Calculated properties

crystal  space group  system  theory  remark  substitution energy [eV]
Y8CGe3Te4  R-3m  Sb substituting for Ge, 1 in 6  r²SCAN+rVV10  -  -0.65
Na3InCl6  R-3  Se-for-Cl substitution, 1 in 18  hybrid DFT (HSE06)  -  2.68
Hf3VC4  Pm-3m  Y-for-Hf substitution, 1 in 12  hybrid DFT (HSE06)  -  2.23
Hf3Zn3N  Fd-3m  B-for-N substitution, 1 in 4  DFT (PBEsol)  -  2.89
Ba2InSbSe5  P2_1  Br-for-Se substitution (next to 1 In and 2 Sb), 1 in 20  BEEF-vdW  doubtful: it includes the strain energy of another functional's geometry  -0.28
Ge3Sb2SeTe5  P1  Al substituting for Ge (site 2 of 3), 1 in 9  hybrid DFT (HSE06)  doubtful: it includes the strain energy of another functional's geometry  -0.46
GeC  P3m1  N-for-C substitution (site 4 of 5), 1 in 15  TPSS  doubtful: it includes the strain energy of another functional's geometry  0.55
Zn2SiO4 phase II  -  Ag-for-Si substitution, 1 in 8  r²SCAN+D3(BJ)  -  12.48
Ga2Se2Te  I4_1md  In-for-Ga substitution, 1 in 12  PET-OMat-S (machine-learned potential)  -  0.13
Hf3NbMo2N6  R3  Ta-for-Nb substitution, 1 in 4  DFT (PBEsol)  -  0.06
ordered Sr0.5Ca0.5Si2  I-4m2  Mg-for-Ca substitution, 1 in 5  PET-OMat-S (machine-learned potential)  -  1.81
SrLa3Ti4O12  Pmm2  F-for-O substitution (site 2 of 6), 1 in 24  DFT (r2SCAN)  -  1.02
ordered Ge2.5Si4.5C  Cm  Pb-for-Si substitution (site 6 of 9), 1 in 27  DFT (PBEsol)  -  1.61
TaRe3S4Te4  R3m  In-for-Ta substitution, 1 in 4  hybrid DFT (HSE06)  -  2.66
tetradymite-type Sb2SeTe2  -  Mo-for-Sb substitution, 1 in 14  hybrid DFT (HSE06)  doubtful: it includes the strain energy of another functional's geometry  -0.18
In3SbTe2  P-3m1  P-for-Te substitution, 1 in 8  hybrid DFT (HSE06)  -  0.92
Zr4PtGa  I422  Hf substituting for Zr, 1 in 16  BEEF-vdW  -  0.08
Y2TeSe  R3m  Br substituting for Se, 1 in 7  r²SCAN+D3(BJ)+SOC  doubtful: it includes the strain energy of another functional's geometry  2.01
CsCaI3  Cmcm  Te-for-I substitution (5-fold site), 1 in 18  BEEF-vdW  doubtful: it includes the strain energy of another functional's geometry  2.24
TiMnO4  P2_1/c  P-for-O substitution (next to 1 Mn and 2 Ti), 1 in 24  DFT (r2SCAN)  doubtful: two programs disagree under PBEsol  3.23
SnSi2Ge3  P-4m2  Bi-for-Ge substitution (site 2 of 4), 1 in 12  hybrid DFT (HSE06)  -  1.50
chalcopyrite AgAlTe2  -  Bi-for-Ag substitution, 1 in 8  hybrid DFT (HSE06)  -  2.14
NiAl3  Pnma  Hg substituting for Al (3-fold site), 1 in 24  r²SCAN+SOC  doubtful: it includes the strain energy of another functional's geometry  1.14
ordered GeS0.125Se0.875  Pm  I-for-Se substitution (site 3 of 5), 1 in 14  rVV10  -  0.56